DFT results

P-doped silica glass (PSG, atomic P/Si = 1/8, Si32P4O74 supercell), reaction P-O + H2O → P-OH + H-O of one molecule with one P-O bond, in the reaction product of one representative 1.54 Å bond between the attacked P, bound to 4 O, and the leaving O, bridging 1 P and 1 Si at 157°
functional: r2SCAN+rVV10
remark: the glass is a bond-switching model
Bader charge on P at the site of attack: 3.77 e
Bader charge q(O) of the leaving atom: -1.50 e
atoms-in-molecules (AIM) net charge of the molecule's oxygen: -1.43 e
q_Bader(transferred H): 0.68 e